{"compound": "CeCl8Rb6", "space_group": "Fm-3m, cubic", "method": "HSE06", "calculated band gap Eg [eV]": 0.2}
{"compound": "ZrP2Se", "space_group": "Pm", "method": "r2SCAN+rVV10", "calculated band gap Eg [eV]": 0.0}
{"compound": "GeKNaO3", "space_group": "Pna21, orthorhombic", "method": "HSE06", "calculated band gap Eg [eV]": 5.0}
{"compound": "CrMoO4", "space_group": "I41md, tetragonal", "method": "HSE06", "calculated band gap Eg [eV]": 1.6}
{"compound": "ZrTiPd2Sn2", "space_group": "Pm", "method": "HSE06", "calculated band gap Eg [eV]": 0.7}
{"compound": "BaF12Rh2", "space_group": "P-1, triclinic", "method": "r2SCAN+rVV10", "calculated band gap Eg [eV]": 0.3}
{"compound": "AsTaTe", "space_group": "Immm, orthorhombic", "method": "HSE06", "calculated band gap Eg [eV]": 0.0}
{"compound": "C12H12N2O5", "space_group": "P-1, triclinic", "method": "HSE06", "calculated band gap Eg [eV]": 3.5}
{"compound": "ordered MgTe0.5S0.5", "space_group": "R3m, rhombohedral", "method": "HSE06", "calculated band gap Eg [eV]": 2.4}
{"compound": "Ir3Ga7", "space_group": "Im-3m", "method": "r2SCAN", "calculated band gap Eg [eV]": 0.0}
{"compound": "F5InTi", "space_group": "Immm, orthorhombic", "method": "HSE06", "calculated band gap Eg [eV]": 2.4}
{"compound": "AuCrGeSe3", "space_group": "Cmcm, orthorhombic", "method": "HSE06", "calculated band gap Eg [eV]": 0.8}